Relaxed structures from a DFT study of interstitial Cu near the interface of amorphous HfO2 on amorphous In3GaZn2O8

They can include metastable forms and reference structures, such as a clean host or a free molecule. Learned potentials proposed many of the starting structures, and made any amorphous part.

A periodic cell (CuGa10Hf40In30O160Zn20, charge +4, net moment 1 μB), relaxed in r2SCAN:
261
Lattice="11 0 0 0 11 0 0 0 26.6804" pbc="T T T"
In 1.68 9.303 0.244
O 4.588 5.878 0.387
O 5.137 10.987 0.498
Ga 0.839 4.122 0.715
Cu 6.63 6.671 0.69
O 3.405 8.278 0.7
In 9.616 1.871 0.924
O 10.512 5.454 0.925
Zn 5.064 1.848 1.082
O 0.19 7.898 1.188
O 7.041 4.947 1.321
O 8.494 7.212 1.522
O 7.557 9.722 1.522
In 9.745 9.521 1.713
O 0.593 2.688 1.929
O 1.963 5.131 1.914
In 4.697 9.546 1.931
O 0.758 10.277 1.91
In 1.887 1.03 2.013
In 3.637 6.552 2.106
Zn 7.245 0.459 2.321
O 3.587 2.219 2.415
In 8.851 5.243 2.356
Ga 0.696 6.5 2.368
O 9.274 0.478 2.488
Zn 5.849 4.047 2.495
O 6.363 2.217 2.597
Zn 7.2 8.206 2.653
O 9.123 3.201 2.785
O 5.289 7.705 2.89
O 3.115 10.495 2.984
O 2.074 7.405 3.233
Zn 2.982 3.85 3.271
O 4.585 5.054 3.459
O 5.792 10.652 3.511
O 10.496 5.935 3.644
In 1.533 9.303 3.728
Zn 4.317 0.924 3.82
O 10.253 9.104 3.856
Zn 7.749 2.458 4.009
In 10.977 3.38 3.987
O 0.687 1.284 4.262
O 7.871 5.662 4.259
In 9.934 0.133 4.532
O 7.357 8.19 4.61
In 5.685 6.536 4.709
In 9.344 7.356 4.725
O 1.837 3.977 4.781
O 7.99 0.701 4.959
In 6.614 9.968 5.34
O 3.515 1.362 5.47
O 7.048 3.118 5.723
O 9.789 3.688 5.651
O 3.788 6.895 5.686
O 1.836 9.293 5.776
Ga 8.082 4.673 5.874
In 1.548 1.189 6.216
In 2.596 5.239 6.247
O 4.736 9.685 6.342
O 6.326 5.563 6.397
O 10.668 0.052 6.528
Ga 3.331 8.456 6.537
O 9.877 7.974 6.598
Ga 4.25 0.41 6.875
Zn 5.497 3.571 6.901
In 7.633 1.414 6.995
Zn 0.328 9.194 7.009
O 7.457 10.32 7.202
O 5.566 1.553 7.412
O 3.834 4.237 7.523
O 8.825 5.324 7.463
O 1.012 5.552 7.517
In 10.562 3.974 7.686
O 2.729 0.312 7.879
O 0.864 2.279 7.916
Ga 9.14 7.051 7.972
O 9.084 2.326 8.104
Zn 6.359 6.06 8.222
O 2.816 8.079 8.278
In 10.339 0.586 8.568
O 6.335 4.078 8.808
O 7.538 7.547 8.782
O 0.519 9.759 8.895
Zn 1.442 6.716 9.017
In 7.017 9.663 9.103
Zn 2.143 1.953 9.346
O 10.432 7.014 9.301
Zn 5.41 1.289 9.418
In 2.688 9.821 9.491
In 4.316 4.46 9.584
O 4.956 10.359 9.608
O 7.282 1.164 9.666
O 9.053 10.019 9.721
In 8.01 3.357 9.767
O 10.041 4.243 9.812
O 3.998 2.439 9.878
O 5.27 6.416 9.855
O 2.619 5.649 10.249
Ga 10.483 8.802 10.239
O 10.429 1.18 10.529
O 2.334 0.462 10.725
O 1.337 7.931 10.69
Ga 9.799 5.885 10.818
In 7.011 7.058 11.046
In 3.769 7.183 11.136
In 8.504 0.542 11.238
O 1.665 2.946 11.194
O 8.007 5.248 11.211
O 6.659 9.103 11.187
O 9.179 7.653 11.32
In 10.606 3.017 11.589
O 3.507 9.149 11.599
Ga 5.141 10.11 11.592
Zn 0.775 0.365 11.803
O 8.487 2.66 11.76
In 3.598 1.919 11.918
O 10.89 9.635 12.043
O 4.072 4.09 12.072
In 2.032 4.761 12.144
O 5.471 0.886 12.223
O 10.872 5.206 12.205
O 5.396 6.772 12.556
In 1.354 8.287 12.813
Zn 8.049 4.16 12.926
O 10.839 1.488 13.142
In 9.159 8.75 13.104
O 8.204 10.693 13.086
O 2.604 6.578 13.191
Ga 4.997 5.107 13.27
O 2.663 0.964 13.556
O 5.227 9.853 13.661
O 6.399 4.091 13.818
O 10.707 7.448 13.875
O 1.235 3.87 13.981
O 7.724 7.654 14.037
Zn 5.877 8.044 14.011
Hf 6.343 0.454 14.24
O 9.264 4.395 14.433
Hf 10.974 5.524 14.417
Zn 3.413 10.311 14.352
Zn 9.713 0.634 14.529
Hf 1.256 1.929 14.647
O 2.21 8.766 14.691
O 4.322 5.314 15.007
O 5.173 1.941 15.096
O 0.443 0.021 15.404
O 8.051 0.497 15.399
Hf 3.129 6.992 15.374
O 10.325 2.453 15.571
Zn 8.285 6.782 15.596
O 4.879 7.996 15.675
Hf 5.783 3.905 15.787
O 1.477 5.901 15.848
O 2.42 2.353 16.23
O 9.953 5.954 16.244
O 5.827 10.768 16.165
O 3.085 10.717 16.275
O 7.409 2.805 16.437
O 7.036 5.401 16.389
Hf 9.132 3.921 16.53
Hf 1.339 9.738 16.683
Hf 4.31 1.201 16.857
O 7.611 7.958 17.055
Hf 5.785 8.961 17.216
Hf 7.771 0.931 17.327
O 4.587 3.434 17.344
O 2.477 7.846 17.289
O 10.779 8.3 17.369
O 0.121 4.115 17.559
Hf 0.638 6.433 17.672
O 9.459 10.7 17.668
Hf 2.026 3.341 17.901
O 9.294 2.135 18.131
O 5.914 1.281 18.307
O 8.61 4.69 18.298
Hf 9.024 8.823 18.349
Hf 7.039 6.058 18.363
O 5.28 7.393 18.423
O 4.466 9.922 18.529
O 7.206 10.042 18.526
O 1.289 10.673 18.467
O 3.348 1.886 18.674
O 2.167 5.205 18.724
O 0.899 2.155 19.112
Hf 10.493 0.576 19.208
O 5.962 4.821 19.345
Hf 5.213 3.003 19.429
Hf 10.084 3.693 19.441
Hf 3.581 8.16 19.372
O 10.682 5.875 19.514
O 8.328 7.2 19.499
O 1.473 7.724 19.747
O 10.009 9.488 19.995
Hf 5.899 10.722 20.047
Hf 2.495 0.685 20.093
O 6.823 2.424 20.465
O 9.81 1.945 20.645
O 4.507 1.057 20.727
Hf 1.528 5.783 20.66
O 3.612 6.591 20.668
O 2.705 9.714 20.745
O 8.753 4.495 20.771
O 5.079 9.048 20.907
O 0.62 0.193 20.998
O 0.496 3.986 21.049
O 4.271 3.696 21.14
Hf 9.296 6.352 21.142
Hf 0.688 9.079 21.195
O 7.322 10.67 21.41
O 2.283 1.922 21.722
O 0.107 6.968 21.906
Hf 7.483 3.46 21.953
Hf 0.284 2.126 22.071
O 8.009 7.604 22.093
Hf 4.402 5.486 22.197
O 6.413 5.194 22.366
Hf 4.134 2.151 22.638
O 2.274 5.644 22.573
Hf 3.893 9.156 22.566
Hf 8.182 9.508 22.669
O 1.949 8.571 22.839
O 10.207 9.38 22.794
O 4.212 0.042 23.104
O 8.867 5.385 23.11
O 6.205 2.351 23.242
O 8.956 2.58 23.187
O 4.762 7.378 23.293
O 4.04 4.058 23.646
O 0.595 0.67 23.727
O 0.475 3.24 23.805
Hf 7.258 6.569 23.779
Hf 1.352 6.875 23.829
O 8.628 10.884 24.245
O 7.23 8.636 24.289
O 3.191 1.823 24.526
Hf 9.777 4.164 24.475
Hf 7.57 1.643 24.599
Hf 10.521 10.236 24.669
O 6.151 0.172 24.9
O 10.906 5.922 24.9
O 3.73 9.24 24.855
O 5.748 5.77 24.979
Hf 4.144 0.154 25.24
O 2.811 6.32 25.151
Hf 1.203 1.885 25.27
O 0.584 8.491 25.259
O 8.118 3.427 25.417
O 8.334 6.29 25.52
Hf 4.481 7.451 25.512
Hf 3.854 4.396 25.58
Hf 7.274 9.894 26.09
O 10.861 0.545 26.212
O 10.623 3.144 26.199
Zn 6.71 4.406 26.152
O 9.272 9.143 26.211
O 5.199 3.121 26.348
O 2.183 3.549 26.257
Hf 9.973 7.096 26.323
O 2.426 0.35 26.531
O 7.935 0.955 26.616
O 6.01 8.318 26.646

A periodic cell (CuGa10Hf40In30O160Zn20, charge +4, net moment 1 μB), relaxed in r2SCAN:
261
Lattice="11 0 0 0 11 0 0 0 26.6804" pbc="T T T"
In 1.698 9.309 0.244
O 4.483 5.817 0.345
Cu 6.791 6.72 0.46
O 5.122 10.985 0.488
Ga 0.824 4.109 0.721
O 3.429 8.278 0.695
In 9.622 1.851 0.933
O 10.505 5.444 0.915
Zn 5.029 1.836 1.101
O 0.305 7.861 1.16
O 7.103 5.049 1.263
O 7.488 9.716 1.498
O 8.732 7.343 1.733
In 9.725 9.454 1.752
O 0.566 2.669 1.919
O 1.957 5.095 1.931
In 4.712 9.552 1.935
O 0.742 10.256 1.911
In 1.856 1.015 2.049
In 3.644 6.535 2.085
Zn 7.233 0.463 2.298
O 3.568 2.194 2.432
Zn 5.898 4.102 2.409
In 8.882 5.253 2.359
Ga 0.724 6.479 2.385
O 9.257 0.437 2.477
O 6.394 2.263 2.531
Zn 7.179 8.148 2.598
O 9.123 3.2 2.788
O 5.292 7.692 2.858
O 3.108 10.472 2.983
Zn 3.013 3.844 3.282
O 2.106 7.376 3.254
O 4.62 5.046 3.425
O 5.784 10.683 3.51
O 10.541 5.888 3.669
In 1.539 9.272 3.732
Zn 4.285 0.903 3.837
O 10.287 9.105 3.887
Zn 7.73 2.458 3.994
In 10.985 3.408 3.99
O 0.693 1.293 4.25
O 7.886 5.652 4.254
In 9.94 0.143 4.519
O 7.343 8.184 4.584
In 5.694 6.532 4.699
In 9.338 7.352 4.686
O 1.859 3.962 4.79
O 7.992 0.702 4.948
In 6.621 9.964 5.324
O 3.511 1.363 5.486
O 7.051 3.113 5.718
O 9.796 3.678 5.659
O 3.805 6.889 5.688
O 1.844 9.28 5.782
Ga 8.092 4.664 5.872
In 1.546 1.19 6.216
In 2.602 5.239 6.248
O 4.741 9.686 6.333
O 6.332 5.554 6.388
O 10.671 0.053 6.518
Ga 3.341 8.45 6.541
O 9.87 7.955 6.574
Ga 4.253 0.404 6.884
Zn 5.501 3.567 6.894
In 7.638 1.409 6.984
Zn 0.314 9.184 6.988
O 7.46 10.316 7.191
O 5.571 1.551 7.411
O 3.841 4.233 7.52
O 8.82 5.31 7.471
O 1.018 5.547 7.518
In 10.566 3.969 7.689
O 2.729 0.308 7.885
O 0.865 2.273 7.919
Ga 9.14 7.044 7.958
O 9.085 2.317 8.105
Zn 6.363 6.053 8.213
O 2.834 8.07 8.285
In 10.341 0.577 8.564
O 6.336 4.072 8.804
O 7.54 7.543 8.772
O 0.516 9.748 8.878
Zn 1.443 6.716 9.016
In 7.02 9.659 9.094
Zn 2.145 1.944 9.346
O 10.429 7.009 9.293
Zn 5.415 1.289 9.418
In 2.681 9.813 9.49
In 4.318 4.454 9.581
O 4.96 10.358 9.599
O 7.284 1.157 9.664
O 9.055 10.014 9.716
In 8.012 3.354 9.763
O 10.045 4.237 9.811
O 5.274 6.41 9.847
O 3.999 2.433 9.878
O 2.623 5.642 10.246
Ga 10.487 8.795 10.233
O 10.432 1.174 10.526
O 2.332 0.455 10.727
O 1.335 7.934 10.687
Ga 9.801 5.882 10.812
In 7.013 7.055 11.037
In 3.769 7.183 11.119
In 8.508 0.535 11.235
O 1.667 2.941 11.194
O 8.009 5.244 11.205
O 6.663 9.1 11.18
O 9.18 7.648 11.316
In 10.608 3.013 11.584
O 3.513 9.146 11.592
Ga 5.145 10.107 11.583
Zn 0.772 0.36 11.805
O 8.488 2.656 11.756
In 3.597 1.916 11.917
O 10.881 9.634 12.046
O 4.072 4.084 12.074
In 2.032 4.76 12.14
O 5.472 0.883 12.217
O 10.871 5.202 12.204
O 5.393 6.771 12.547
In 1.348 8.282 12.807
Zn 8.055 4.157 12.923
O 10.838 1.488 13.142
In 9.155 8.747 13.099
O 8.199 10.691 13.083
O 2.599 6.574 13.194
Ga 4.997 5.108 13.264
O 2.662 0.964 13.556
O 5.226 9.852 13.657
O 6.402 4.096 13.813
O 10.703 7.442 13.875
O 1.235 3.869 13.979
O 7.72 7.652 14.033
Zn 5.873 8.041 14.002
Hf 6.344 0.451 14.233
Zn 3.412 10.307 14.346
O 9.261 4.394 14.438
Hf 10.972 5.519 14.417
Zn 9.711 0.635 14.529
Hf 1.255 1.929 14.645
O 2.205 8.765 14.687
O 4.326 5.315 15.004
O 5.175 1.943 15.089
O 0.44 0.025 15.405
O 8.05 0.495 15.397
Hf 3.125 6.987 15.367
O 10.323 2.462 15.573
Zn 8.286 6.782 15.591
O 4.874 7.996 15.668
Hf 5.787 3.903 15.779
O 1.474 5.898 15.85
O 2.419 2.359 16.227
O 5.824 10.77 16.161
O 9.949 5.952 16.251
O 3.084 10.722 16.27
O 7.409 2.803 16.436
O 7.047 5.393 16.388
Hf 9.127 3.924 16.541
Hf 1.339 9.737 16.675
Hf 4.311 1.205 16.85
O 7.606 7.958 17.049
Hf 5.78 8.962 17.207
Hf 7.769 0.93 17.324
O 4.595 3.433 17.338
O 2.476 7.847 17.286
O 10.776 8.302 17.364
O 0.113 4.116 17.57
Hf 0.633 6.435 17.672
O 9.458 10.699 17.665
Hf 2.019 3.341 17.899
O 9.294 2.134 18.131
O 5.915 1.28 18.306
O 8.596 4.678 18.322
Hf 9.02 8.823 18.342
Hf 7.031 6.061 18.358
O 5.276 7.395 18.416
O 4.461 9.921 18.524
O 7.203 10.039 18.518
O 1.29 10.666 18.464
O 3.349 1.89 18.668
O 2.167 5.206 18.719
O 0.899 2.148 19.105
Hf 10.494 0.576 19.201
O 5.949 4.833 19.343
Hf 5.214 3.007 19.421
Hf 3.574 8.159 19.362
Hf 10.077 3.692 19.452
O 10.674 5.877 19.517
O 8.325 7.199 19.491
O 1.465 7.724 19.739
O 9.999 9.485 19.997
Hf 5.897 10.715 20.041
Hf 2.502 0.679 20.082
O 6.832 2.455 20.455
O 9.816 1.938 20.643
O 4.515 1.06 20.72
Hf 1.521 5.78 20.65
O 3.606 6.598 20.666
O 2.71 9.71 20.739
O 8.784 4.502 20.829
O 5.085 9.048 20.907
O 0.625 0.188 20.989
O 0.51 3.975 21.039
O 4.276 3.696 21.136
Hf 9.28 6.373 21.145
Hf 0.692 9.082 21.187
O 7.328 10.697 21.392
O 2.29 1.914 21.713
O 0.093 6.967 21.902
Hf 7.456 3.479 21.959
Hf 0.295 2.118 22.062
O 7.984 7.623 22.074
Hf 4.394 5.486 22.19
O 6.406 5.222 22.357
Hf 4.133 2.15 22.634
O 2.262 5.646 22.559
Hf 3.898 9.149 22.566
Hf 8.203 9.528 22.638
O 1.952 8.559 22.827
O 10.222 9.381 22.79
O 4.208 0.037 23.1
O 6.201 2.358 23.24
O 8.953 2.597 23.176
O 8.834 5.442 23.195
O 4.789 7.377 23.302
O 4.035 4.058 23.632
O 0.6 0.666 23.721
O 0.49 3.234 23.793
Hf 7.225 6.615 23.785
Hf 1.318 6.875 23.806
O 8.639 10.903 24.231
O 7.265 8.679 24.258
O 3.199 1.827 24.529
Hf 9.791 4.134 24.461
Hf 7.572 1.652 24.594
Hf 10.521 10.238 24.672
O 6.151 0.187 24.894
O 10.858 5.931 24.895
O 3.715 9.231 24.851
O 5.748 5.763 24.987
O 2.773 6.306 25.107
Hf 4.142 0.146 25.237
Hf 1.204 1.871 25.273
O 0.58 8.486 25.251
O 8.107 3.455 25.397
Hf 4.436 7.424 25.521
Hf 3.82 4.371 25.576
O 8.246 6.462 25.658
Zn 6.667 4.364 26.15
Hf 7.289 9.912 26.073
O 10.866 0.545 26.206
O 10.608 3.134 26.184
O 9.292 9.166 26.234
O 2.158 3.533 26.261
Hf 10.03 7.125 26.34
O 5.174 3.106 26.359
O 2.423 0.347 26.524
O 7.941 0.969 26.602
O 6.02 8.314 26.556

A periodic cell (CuGa10Hf40In30O160Zn20, charge +4, net moment 1 μB), relaxed in r2SCAN:
261
Lattice="11 0 0 0 11 0 0 0 26.6804" pbc="T T T"
Cu 7.086 6.75 0.196
O 4.291 5.696 0.318
In 1.702 9.315 0.256
O 5.119 10.996 0.496
O 3.399 8.234 0.7
Ga 0.767 4.101 0.766
In 9.587 1.86 0.944
O 10.5 5.468 0.926
Zn 5.027 1.834 1.13
O 0.259 7.891 1.211
O 7.031 5.024 1.29
O 8.552 7.252 1.472
O 7.549 9.727 1.52
In 9.724 9.502 1.719
O 0.527 2.645 1.935
In 4.709 9.518 1.904
O 0.734 10.273 1.907
In 1.854 1.02 2.031
O 1.899 5.065 1.997
In 3.63 6.487 2.095
In 8.824 5.254 2.339
Zn 7.227 0.449 2.356
O 3.55 2.194 2.444
Ga 0.699 6.484 2.411
O 9.254 0.468 2.496
Zn 5.88 4.098 2.475
Zn 7.136 8.119 2.539
O 6.369 2.244 2.568
O 9.103 3.215 2.794
O 5.256 7.671 2.871
O 3.102 10.455 2.949
Zn 2.978 3.821 3.323
O 2.095 7.372 3.257
O 4.576 5.026 3.47
O 5.766 10.649 3.503
O 10.455 5.948 3.649
In 1.527 9.273 3.719
Zn 4.272 0.873 3.827
O 10.251 9.099 3.854
Zn 7.724 2.469 4.008
In 10.956 3.376 3.993
O 7.84 5.654 4.245
O 0.68 1.279 4.258
In 9.925 0.129 4.53
O 7.337 8.192 4.536
In 5.672 6.533 4.699
In 9.304 7.37 4.72
O 1.815 3.938 4.828
O 7.974 0.699 4.947
In 6.607 9.952 5.32
O 3.502 1.354 5.473
O 7.036 3.119 5.728
O 9.772 3.689 5.654
O 3.784 6.886 5.695
O 1.824 9.28 5.769
Ga 8.067 4.678 5.87
In 1.537 1.208 6.215
In 2.587 5.238 6.258
O 4.726 9.682 6.329
O 6.321 5.575 6.395
O 10.659 0.06 6.524
Ga 3.322 8.452 6.533
O 9.85 7.987 6.592
Ga 4.241 0.402 6.876
Zn 5.488 3.569 6.903
In 7.623 1.407 6.986
Zn 0.315 9.198 6.999
O 7.443 10.31 7.187
O 5.557 1.547 7.41
O 3.828 4.233 7.528
O 8.816 5.329 7.459
O 1.002 5.558 7.522
In 10.55 3.978 7.683
O 2.718 0.313 7.879
O 0.854 2.284 7.921
Ga 9.131 7.056 7.969
O 9.072 2.324 8.1
Zn 6.35 6.064 8.22
O 2.813 8.082 8.278
In 10.332 0.59 8.565
O 6.329 4.08 8.807
O 7.531 7.55 8.784
O 0.51 9.762 8.886
Zn 1.435 6.724 9.018
In 7.01 9.666 9.097
Zn 2.138 1.955 9.345
O 10.425 7.019 9.297
Zn 5.402 1.289 9.414
In 2.678 9.822 9.49
In 4.312 4.463 9.588
O 4.948 10.359 9.605
O 7.274 1.158 9.662
O 9.047 10.022 9.716
In 8.003 3.356 9.764
O 10.033 4.244 9.808
O 3.994 2.44 9.877
O 5.267 6.419 9.856
O 2.616 5.655 10.246
Ga 10.479 8.806 10.235
O 10.423 1.183 10.528
O 2.33 0.464 10.724
O 1.334 7.944 10.683
Ga 9.794 5.889 10.813
In 7.01 7.065 11.044
In 3.768 7.189 11.134
In 8.497 0.542 11.236
O 1.662 2.95 11.192
O 8.004 5.253 11.207
O 6.658 9.111 11.185
O 9.177 7.658 11.318
In 10.602 3.021 11.584
O 3.505 9.154 11.604
Ga 5.14 10.114 11.591
Zn 0.769 0.372 11.8
O 8.482 2.662 11.756
In 3.597 1.923 11.915
O 10.885 9.643 12.04
O 4.073 4.096 12.067
In 2.031 4.767 12.138
O 5.471 0.891 12.221
O 10.87 5.21 12.199
O 5.397 6.781 12.555
In 1.359 8.301 12.806
Zn 8.05 4.166 12.922
O 10.843 1.497 13.142
In 9.16 8.755 13.102
O 8.204 10.698 13.086
O 2.604 6.586 13.182
Ga 4.998 5.114 13.265
O 2.669 0.973 13.556
O 5.233 9.861 13.663
O 6.4 4.1 13.815
O 10.713 7.457 13.867
O 1.239 3.879 13.977
O 7.727 7.655 14.033
Zn 5.881 8.051 14.011
Hf 6.349 0.463 14.24
O 9.265 4.403 14.428
Hf 10.976 5.534 14.406
Zn 3.419 10.322 14.351
Zn 9.721 0.639 14.53
Hf 1.263 1.94 14.644
O 2.217 8.778 14.683
O 4.323 5.323 15.003
O 5.178 1.95 15.098
O 0.453 0.032 15.404
O 8.058 0.506 15.399
Hf 3.135 7.005 15.366
O 10.334 2.459 15.57
Zn 8.285 6.79 15.597
O 4.886 8.006 15.678
Hf 5.786 3.917 15.784
O 1.481 5.913 15.834
O 2.432 2.362 16.227
O 9.958 5.964 16.236
O 5.836 10.78 16.168
O 3.098 10.724 16.277
O 7.417 2.819 16.431
O 7.026 5.419 16.391
Hf 9.142 3.929 16.522
Hf 1.349 9.75 16.685
Hf 4.319 1.211 16.86
O 7.619 7.977 17.049
Hf 5.795 8.974 17.217
Hf 7.779 0.944 17.326
O 2.48 7.858 17.276
O 4.602 3.451 17.352
O 10.785 8.313 17.36
O 0.13 4.125 17.553
Hf 0.645 6.449 17.652
O 9.471 10.715 17.669
Hf 2.033 3.349 17.896
O 9.303 2.148 18.125
O 5.922 1.295 18.308
O 8.612 4.701 18.287
Hf 9.031 8.838 18.346
Hf 7.039 6.069 18.366
O 5.29 7.412 18.43
O 4.482 9.94 18.538
O 7.217 10.057 18.529
O 1.302 10.683 18.471
O 3.358 1.899 18.678
O 2.185 5.216 18.708
O 0.906 2.168 19.107
Hf 10.507 0.59 19.207
Hf 5.226 3.017 19.433
Hf 10.085 3.706 19.433
O 5.973 4.845 19.381
Hf 3.593 8.189 19.381
O 10.695 5.891 19.494
O 8.338 7.211 19.483
O 1.493 7.745 19.735
O 10.025 9.493 19.996
Hf 2.51 0.704 20.107
Hf 5.913 10.745 20.055
O 6.845 2.437 20.448
O 9.816 1.96 20.64
Hf 1.547 5.793 20.628
O 4.52 1.08 20.739
O 3.63 6.625 20.671
O 8.748 4.52 20.758
O 2.729 9.734 20.752
O 5.106 9.075 20.937
O 0.631 0.21 20.998
O 0.492 4.005 21.039
Hf 9.325 6.371 21.119
O 4.294 3.707 21.152
Hf 0.716 9.096 21.189
O 7.351 10.708 21.4
O 2.287 1.952 21.726
Hf 7.494 3.468 21.945
O 0.14 6.984 21.879
Hf 0.284 2.15 22.072
O 8.028 7.638 22.055
Hf 4.418 5.503 22.193
O 6.431 5.192 22.458
O 2.291 5.609 22.528
Hf 3.933 9.149 22.608
Hf 8.219 9.538 22.646
Hf 4.137 2.181 22.654
O 1.991 8.57 22.833
O 10.239 9.378 22.793
O 4.171 0.061 23.119
O 8.928 5.437 23.076
O 6.208 2.333 23.203
O 8.966 2.606 23.173
O 4.832 7.334 23.335
O 0.59 0.671 23.718
O 4.127 4.111 23.674
Hf 7.313 6.614 23.744
O 0.461 3.251 23.817
Hf 1.372 6.857 23.774
O 8.652 10.914 24.221
O 7.291 8.666 24.277
O 3.179 1.887 24.549
Hf 9.761 4.205 24.484
Hf 7.57 1.658 24.576
Hf 10.523 10.234 24.671
O 6.15 0.185 24.887
O 10.994 5.892 24.907
O 3.776 9.232 24.87
O 2.826 6.296 25.035
Hf 4.139 0.171 25.245
Hf 1.151 1.877 25.272
O 8.03 3.5 25.326
O 6.007 5.996 25.275
O 0.607 8.479 25.261
O 8.509 6.337 25.442
Hf 3.711 4.298 25.61
Hf 4.461 7.406 25.594
Hf 7.274 9.921 26.083
O 10.846 0.544 26.211
O 10.542 3.144 26.201
O 9.299 9.158 26.21
O 5.121 3.044 26.328
O 2.082 3.483 26.321
Zn 6.606 4.272 26.252
Hf 10.125 7.132 26.302
O 2.412 0.339 26.515
O 7.928 0.989 26.588
O 5.994 8.388 26.656
